Simulation summary

Calculations on an O atom (neighbours Zn at 1.92 Å (which has 4 O), Zn at 2.03 Å (5 O), Zn at 2.08 Å (4 O), In at 2.24 Å (6 O)) in amorphous mixed oxide of indium, gallium and zinc in the atomic proportions 1:3:6 (defect-free, quenched sample 5, 1 eV broadening, energy scale calibrated to ZnO's measured peak) with r2SCAN with a full core hole (remark: not checked against measurements; a learned potential made the glass) yield a peak absorption cross section at the oxygen K edge (1st peak out of 2) of 0.98 Mb and a σ<sub>peak</sub> (O K-edge, 2nd of 2 peaks) of 1.04 Mb.

Calculations on an O atom (neighbours In at 2.14 Å (which has 4 O), In at 2.21 Å (6 O), Zn at 2.28 Å (4 O), In at 2.33 Å (5 O)) in indium zinc oxide (amorphous, 5 In per 1 Zn) (defect-free, quenched sample 7, rearranged to a lower form, 1 eV broadening, energy scale calibrated to ZnO's measured peak) with LAK with a full core hole on r2SCAN geometries (remark: not checked against measurements; a learned potential made the glass) yield a peak absorption cross section at the oxygen K edge (1st peak out of 3) of 0.99 Mb, a σ<sub>peak</sub> (O K-edge, 2nd of 3 peaks) of 0.63 Mb and an O K-edge absorption cross section at the 3rd of 3 peaks of 0.50 Mb.

With r2SCAN with a full core hole, we obtain for an O atom (neighbours Ga at 1.82 Å (which has 4 O), Ga at 1.91 Å (5 O), In at 2.17 Å (6 O)) in amorphous mixed oxide of indium, gallium and zinc in the atomic proportions 2:3:1 (defect-free, quenched sample 6, 1 eV broadening, energy scale calibrated to ZnO's measured peak) (remark: not checked against measurements; a learned potential made the glass) a peak absorption cross section at the oxygen K edge (1st peak out of 2) of 1.03 Mb and a σ<sub>peak</sub> (O K-edge, 2nd of 2 peaks) of 1.06 Mb.

With LAK with a full core hole on r2SCAN geometries, we obtain for an O atom (neighbours In at 2.10 Å (which has 5 O), In at 2.12 Å (6 O), In at 2.16 Å (6 O), In at 2.24 Å (6 O)) in amorphous mixed oxide of indium, gallium and zinc in the atomic proportions 4:1:1 (defect-free, quenched sample 2, 1 eV broadening, energy scale calibrated to ZnO's measured peak) (remark: not checked against measurements; a learned potential made the glass) a peak absorption cross section at the oxygen K edge (1st peak out of 4) of 0.85 Mb, a σ<sub>peak</sub> (O K-edge, 2nd of 4 peaks) of 0.71 Mb, an O K-edge absorption cross section at the 3rd of 4 peaks of 0.90 Mb and a photoabsorption cross-section σ at O K-edge peak 4 of 4 of 0.33 Mb.

With LAK with a full core hole on r2SCAN geometries, we obtain for an O atom (neighbours Ga at 1.84 Å (which has 4 O), Zn at 1.95 Å (4 O), In at 2.12 Å (5 O)) in a-InGaZnO<sub>4</sub> obtained at a quenching rate of 3 K ps⁻¹ (defect-free, quenched sample 7, 1 eV broadening, energy scale calibrated to ZnO's measured peak) (remark: not checked against measurements; a learned potential made the glass) a peak absorption cross section at the oxygen K edge (1st peak out of 2) of 0.88 Mb and a σ<sub>peak</sub> (O K-edge, 2nd of 2 peaks) of 0.87 Mb.

Calculations on an O atom (neighbours Ga at 1.85 Å (which has 4 O), Ga at 1.90 Å (3 O), Ga at 1.93 Å (4 O); 2.2 Å from the defect) at an O vacancy (charge 0; the missing O was bonded to 4 Ga; nearest metals Ga at 1.8 Å, Ga at 2.1 Å, Ga at 2.3 Å, Ga at 2.3 Å and Ga at 3.2 Å) in indium gallium oxide (amorphous, 1 In per 2 Ga) (1 eV broadening, energy scale calibrated to ZnO's measured peak) with r2SCAN with a full core hole (remark: not checked against measurements; a learned potential made the glass) yield a peak absorption cross section at the oxygen K edge (1st peak out of 2) of 1.24 Mb and a σ<sub>peak</sub> (O K-edge, 2nd of 2 peaks) of 0.61 Mb.

Calculations on an O atom (neighbours Ga at 1.87 Å (which has 4 O), Zn at 1.99 Å (4 O), Zn at 2.12 Å (4 O), Zn at 2.16 Å (4 O)) in amorphous Ga-Zn oxide (Ga:Zn = 1:2) (defect-free, quenched sample 1, 1 eV broadening, energy scale calibrated to ZnO's measured peak) with LAK with a full core hole on r2SCAN geometries (remark: not checked against measurements; a learned potential made the glass) yield a peak absorption cross section at the oxygen K edge (1st peak out of 2) of 1.55 Mb and a σ<sub>peak</sub> (O K-edge, 2nd of 2 peaks) of 0.50 Mb.

With r2SCAN with half a core hole, we obtain for an O atom (neighbours Zn at 1.95 Å (which has 4 O), In at 2.12 Å (6 O), In at 2.22 Å (6 O), Zn at 2.26 Å (6 O)) in amorphous mixed oxide of indium, gallium and zinc in the atomic proportions 2:1:3 (defect-free, quenched sample 3, 1 eV broadening, energy scale calibrated to ZnO's measured peak) (remark: not checked against measurements; a learned potential made the glass) a peak absorption cross section at the oxygen K edge (1st peak out of 4) of 1.02 Mb, a σ<sub>peak</sub> (O K-edge, 2nd of 4 peaks) of 0.92 Mb, an O K-edge absorption cross section at the 3rd of 4 peaks of 0.87 Mb and a photoabsorption cross-section σ at O K-edge peak 4 of 4 of 0.41 Mb.

Calculations on an O atom (neighbours Zn at 1.93 Å (which has 4 O), Zn at 1.93 Å (4 O), Zn at 1.94 Å (4 O), In at 2.22 Å (6 O)) in indium zinc oxide (amorphous, 1 In per 2 Zn) (defect-free, quenched sample 3, 1 eV broadening, energy scale calibrated to ZnO's measured peak) with r2SCAN with a full core hole (remark: not checked against measurements; a learned potential made the glass) yield a peak absorption cross section at the oxygen K edge (1st peak out of 5) of 0.85 Mb, a σ<sub>peak</sub> (O K-edge, 2nd of 5 peaks) of 0.88 Mb, an O K-edge absorption cross section at the 3rd of 5 peaks of 0.80 Mb, a photoabsorption cross-section σ at O K-edge peak 4 of 5 of 0.84 Mb and a photoabsorption cross-section σ at O K-edge peak 5 of 5 of 0.46 Mb.